Ge, S<sub>Ge</sub>-Bi<sub>Ge</sub>, S = 1/2 center of roughly Cs symmetry in charge state 0, lattice constants from experiment; DD-PBE0 on HSE06 geometries (remark: this charge is never the stable one; sensitive to the k-mesh); total spin population on the Bi atoms: 0.02 electrons; total spin population on the Ge atoms: 0.85 electrons; total spin population on the S atoms: 0.12 electrons
diamond cubic Si [Fd-3m], Bi on Si's site next to a vacancy of Si, charge -1, spin 1, about C3v symmetry; DD-PBE0 on HSE06 geometries; total spin population on the Bi atoms: 0.02 electrons; total spin population on the Si atoms: 1.98 electrons